At the r²SCAN level, Si at the Σ9 (114)[1-10] symmetric tilt grain boundary in fcc Rh (substituting for Rh, 3.26 solute atoms per nm²) shows a min. Si-Rh interatomic distance, d_min of 2.37 Å, a smallest distance between two Si atoms of 2.69 Å, a Bader-analysis charge state of the silicon solute (negative = electrons gained) of 1.15 e and an expansion normal to the boundary relative to the clean boundary of -0.04 Å.